formula; space group; case; theory; remark; result
Mg3YZn3; P6_3/m; Mg(Y)⁰, calculated in a cell of 28 atoms; DFT-PBEsol; -; density of states within about 0.4 eV of the Fermi level 0.413 states/eV per atom
In4Ga3Te6Se; P-1; -; DFT-HSE06; -; density of states within about 0.4 eV of the Fermi level 0.402 states/eV per atom
Sc5GeSe5; P-1; neutral Se vacancy (site 1 of 3), 33-atom cell; DFT-HSE06; -; density of states within about 0.4 eV of the Fermi level 0.319 states/eV per atom
Co3NiCu4; Amm2; V(Cu)⁰ (next to 4 Co, 6 Cu and 2 Ni), calculated in a cell of 32 atoms; DFT-r2SCAN; -; "density of states within about 0.4 eV of the Fermi level 0.720 states/eV per atom; spin polarisation near the Fermi level -61.77 %; net spin moment of the cell 25.2 μB; largest spin moment on one atom 2.006 μB"
BaNi2Sn2O7; I4/mmm; neutral O vacancy (3-fold site), 24-atom cell; DFT-PBEsol; not the ground state; "density of states within about 0.4 eV of the Fermi level 0.232 states/eV per atom; spin polarisation near the Fermi level -19.80 %; net spin moment of the cell 6.706 μB; largest spin moment on one atom 1.517 μB"
Mg12Sc; I4/mmm; Zn(Mg) (10-fold site), 8.33% Zn doping; TASK; -; density of states within about 0.4 eV of the Fermi level 0.360 states/eV per atom
FeZrAs2; P4/nmm; neutral Zr-on-Fe antisite, 32-atom cell; DFT-PBEsol; -; density of states within about 0.4 eV of the Fermi level 0.667 states/eV per atom
Ni4CuIn; F-43m; -; OFR2; "not the ground state; doubtful"; density of states within about 0.4 eV of the Fermi level 0.995 states/eV per atom